Calculated properties

* the aqueous cleavage of the Si-O bond of Si(CH2SiH3)(OH)2-OSiH3 (a cluster model of a low-k film or a silane's monolayer) by F⁻, 3 further explicit waters, etchant at 1 mol/L, associative path: ωB97M-V/C-PCM//B3LYP-D4 (remark: this method missed its lab check) G(reactant complex) − G(separated reactants) at 25 °C 13.5 kJ/mol, ΔG of TS1 for Si-F bond formation at 25 °C with respect to the separate reactants 40.5 kJ/mol, ΔG_IM relative to the sum of the isolated reactants (adduct intermediate, T = 25 °C) 34.0 kJ/mol, Gibbs free energy of TS2 (Si–O bond cleavage) relative to the separated reactants at 25 °C 62.4 kJ/mol, ΔG_PC relative to isolated reactants (T = 25 °C) 29.5 kJ/mol
* otherwise H-covered Si(001)-2×1, reaction SiH2Cl* → SiH* + HCl(g) (elimination from an adsorbed fragment; the group's Cl leaves with one of its own H atoms) at the two atoms of one dimer (Ge-SiH2Cl and Ge-H), 2.36 nm² cell: r2SCAN+rVV10 ZPE correction to the activation barrier, measured from the start of the path -0.14 eV, zero-point correction to ΔE_rxn, to the separated products -0.10 eV
* HF-induced splitting of Si(OSiH3)(OH)2-OSiH3 (SiO2 model cluster) at its Si–O bond under aqueous conditions, 2 additional explicit water molecules, 1 M etchant, associative mechanism: ωB97M-V/C-PCM//B3LYP-D4 (remark: this method missed its lab check) G(reactant complex) − G(separated reactants) at 25 °C 27.9 kJ/mol, G(TS1) − ΣG(isolated reactants) at 25 °C (Si–F bond formation and 2 H transfers) 76.9 kJ/mol, Gibbs free energy of the first intermediate (adduct) relative to the separated reactants at 25 °C 58.8 kJ/mol, ΔG(separated reactants → adduct Int2) at 25 °C 44.6 kJ/mol, free energy of the third transition state (Si-O bond breaking) with respect to the isolated reactants at 25 °C 45.7 kJ/mol, ΔG_PC relative to isolated reactants (T = 25 °C) 19.7 kJ/mol
* gaseous SeO2Cl, name: chlorodioxoselenium: CCSD(T)//ωB97X-D3(BJ) electron affinity (adiabatic) 4.54 eV
* monoclinic HfO2 (space group P21/c), Mn on Hf's site, charge +1, spin 2, about C1 symmetry, nucleus: Mn with 6 O at 1.84 to 2.07 Å, part of the defect and with the most spin: HSE (remark: not checked against measurements; the ground state is unsure) C_Q(⁵⁵Mn) 11.2 MHz, electric field gradient asymmetry parameter 0.81
* bare Rh(111), C atom (in C2H6NSi; bonded to 3 H and N; one of 2 alike) of reacted SiH3(NMe2) (split into C2H6NSi (on Rh) and 3 × H (on Rh)), coverage 1.01 per nm²: r2SCAN on r2SCAN+rVV10 geometries (remark: other products may be lower; the hole is probably overscreened in this small cell; a charge-transfer final state, so the main line may lie higher) Bader charge of C with the core hole (hole charge included) -0.73 e, extra electrons in the adsorbate's Bader volumes with the core hole relative to the ground state (overestimate of charge transfer) 0.60
* bare Ru(0001) slab, reaction Mo(cht)(CO)3 → C10H7MoO3* + H* (by C-H scission; Mo(cht)(CO)3 = tricarbonyl(cycloheptatriene)molybdenum), 1.01 nm² surface unit cell: r2SCAN+rVV10 (remark: this method missed its lab check on barriers) apparent activation energy relative to the separated reactants -4.18 eV
* non-crystalline In–Ga–Zn oxide with [In]:[Ga]:[Zn] = 1:3:2, O atom (bonded to 2 In and 1 Ga at 1.83 to 2.20 Å), quenched, defect-free, sample ID 7: LAK on r2SCAN geometries (remark: such values missed their lab check; a learned potential made the glass) oxygen-17 quadrupolar coupling C_Q 4.20 MHz
* ZnTe (space group F-43m, No. 216), Al_Zn at the (111) CTB, rotation twin, q = +1: r²SCAN (remark: not checked against measurements) dopant segregation energy at the site closest to the fault plane, taken from the side of the polar fault with the lower dopant energy, negative values meaning segregation is favored -0.001 eV, dopant segregation energy at the most favorable site near the fault, taken from the side of the polar fault with the lower dopant energy, negative values meaning segregation is favored -0.003 eV
* SiO2/Si0.75Ge0.25(110) system with the in-plane lattice parameter fixed to that of Si, Si atom (bonded to 3 O at 1.62 to 1.63 Å and 1 Si at 2.55 Å; 1.3 Å from the defect's centre; 5.3 Å into the amorphous SiO2 from the interface) at an O vacancy (charge 0; 5.5 Å into the amorphous SiO2 from the interface) in a stack: r2SCAN ΔSCF on HSE06 geometries (remark: atoms' shifts narrowly missed their lab check; one small model of the interface; the frozen core made Si's shifts 12% too large in test molecules; includes this model's interface dipole) Si 2p BE shift (reference: mean line position inside defect-free Si0.75Ge0.25) 3.57 eV
* a Si dangling bond (backed by three Si) with added H near the interface of HfO2 on Si(001), 0.7 Å into the Si from interface 2, the lower (001) face of Si against HfO2: r²SCAN (remark: one site in one model; a lower structure may be missing; the same calculation in HSE06 missed its lab check) H binding energy at fixed charge state q = 0 (free-atom reference, positive = bound) 3.44 eV, hydrogen binding energy referenced to the free atom for a Fermi level at the silicon valence band edge (positive when bound) 3.29 eV, energy required to remove H as a free atom with E_F at the center of the Si bandgap 2.91 eV, energy required to remove H as a free atom with E_F at the bottom of the Si conduction band 2.53 eV
* Si, substitutional Re atom (Re_Si), charge +1, spin 1, about Td symmetry, nucleus: Re with 4 Si at 2.41 Å, part of the defect and with the most spin: r2SCAN on HSE06 geometries integrated spin magnetization in the atom's Voronoi volume 1.533 electrons
* amorphous InGaZnO4 (a-InGaZnO4), Ga atom (bonded to 5 O; 3.27 Å from the defect) at an O vacancy holding two H (charge 0; as two H on metals; the missing O was bonded to 3 In and 1 Zn; nearest metals In at 2.1 Å, In at 2.3 Å, Zn at 2.3 Å, In at 2.4 Å and Zn at 2.9 Å): HSE06 on r2SCAN geometries (remark: such values missed their lab check; a learned potential made the glass; includes a lasting rearrangement of the glass) ⁷¹Ga quadrupole coupling C_Q (eQV_zz/h) -21.9 MHz
* Al(CH3)2Cp adsorbed on Al/Ni-terminated NiAl(110): r2SCAN+rVV10//rev-vdW-DF2 (remark: the same calculation in rev-vdW-DF2 missed its lab check) formation energy (against Al(CH3)2Cp(g)) -1.64 eV, energy of formation from Al(s), CH4(g) and H2(g) 6.25 eV
* the gas-phase dissociative electron attachment e⁻ + ScCl2(NCO) → ScCl(NCO)⁻ + Cl: PBE0-D3(BJ)//ωB97X-D3(BJ) (remark: not checked against measurements) minimum energy thermochemically required for the reaction at 0 K 3.70 eV
* amorphous SiO2 with 4.1 OH per nm², inhibitor layer of HCOOH (bound by HCOOH + OH* → CHO2* + H2O), 1.45 nm² cell, 0.7 molecules per nm²: r2SCAN+rVV10 (remark: one patch of a glass that a learned potential made; the slab has a lower form) energy of the highest occupied electronic state of the slab with respect to the vacuum level -8.24 eV, conduction-band edge of the slab with respect to the vacuum level -2.32 eV
* beta-Si3N4, Mn diffusing interstitially, path: the lowest for long-range travel along one line, charge 0: GGA-PBEsol (remark: the supercell may bias an open shell's anisotropy; not checked against measurements) minimum eigenvalue of ΔP_ij = P_ij(saddle) − ⟨P_ij(ground state)⟩, averaged over orientations, P being the elastic dipole tensor (positive for expansion) -1.7 eV, ΔP_2 (ΔP_1 ≤ ΔP_2 ≤ ΔP_3), principal values of the saddle-point elastic dipole minus the orientation-averaged ground-state dipole, positive = expansive 1.0 eV, max. principal value of the migration dipole tensor, transition state minus orientational average of the ground state (> 0 for expansion) 4.0 eV
* reaction SiOC(CH3)(CHC(CH3)(O))* → acac* + Si* on Si-terminated NiSi2(111), acac: acetylacetonate: rev-vdW-DF2 (remark: not checked against measurements) reaction energy for separately adsorbed reactants and products 0.24 eV
* an extra Mo atom in amorphous TiO2, charge +5, mean over cells' lowest sites: r²SCAN (remark: a learned potential made the glass) net Bader charge of Mo 2.58 e, net spin magnetization 1 μB
* SiO2/Si(001), O atom (bonded to 1 P at 1.61 Å and 1 Si at 1.62 Å with an angle of 143°; bonded to the added P; 4.2 Å into the amorphous SiO2 from the interface) at a Si dangling bond (backed by three O) with P in place of the Si (charge 0; 3.1 Å into the amorphous SiO2 from the interface) in a stack: PBEsol ΔSCF on HSE06 geometries (remark: atoms' shifts narrowly missed their lab check; one small model of the interface) E_B − ⟨E_B⟩ for O 1s (average taken inside the amorphous SiO2 without the defect) -0.22 eV, ΔE_init(O 1s) relative to the mean binding energy inside defect-free a-SiO2 0.18 eV, final-state contribution to the O 1s core-level shift relative to the mean line inside defect-free amorphous SiO2 -0.40 eV
* an isolated pair of neutral Li and Ag atoms, lowest electronic state found, relative to the separate atoms: scalar-relativistic PBE0 (remark: not checked against measurements) interaction energy at a separation of 1.4 Å 4.079 eV, interaction energy at a separation of 1.5 Å 2.270 eV, interaction energy at a separation of 1.6 Å 1.014 eV, interaction energy at a separation of 1.8 Å -0.494 eV, interaction energy at a separation of 2 Å -1.230 eV
* monoclinic ZrO2 (space group P21/c), Al on Zr's site, charge 0, spin 1/2, about C1 symmetry, nucleus: Zr with 7 O at 2.03 to 2.34 Å, 2.34 Å from the atom with the most spin: DD-PBE0 on HSE06 geometries (remark: a lower, rearranged state exists) quadrupolar coupling constant of ⁹¹Zr -35.4 MHz, integrated spin magnetization in the atom's Voronoi volume -0.010 electrons
* reaction WO(Cp)* → W(Cp)* + O* on W(110): harmonic transition-state theory on rev-vdW-DF2 (remark: this method missed its lab check on barriers; the barrier may be too low, as DFT didn't follow the whole path) log10 of the rate constant of the forward reaction in s⁻¹ at 200 °C 3.9, log10 of the rate constant of the forward reaction in s⁻¹ at 300 °C 5.6, log10 of the rate constant of the forward reaction in s⁻¹ at 400 °C 6.7, log10 k_b (s⁻¹ per site, unit coverages) at 300 °C 4.1
* pristine rutile TiO2(110), ligand transfer O* + NbF5 → O-NbF4* + F*, which hands F to a top Ti atom (originally bonded to 5 O), surface unit cell of 1.15 nm²: rev-vdW-DF2//r2SCAN+rVV10 (remark: not checked against measurements; a higher saddle may lie on the way; sensitive to the slab's thickness) intrinsic barrier from the adsorbed state 0.00 eV, E_TS relative to the separated reactants -1.54 eV, E_a,rev 0.14 eV, overall activation barrier (maximum energy increase from any state to a subsequent one) 0.00 eV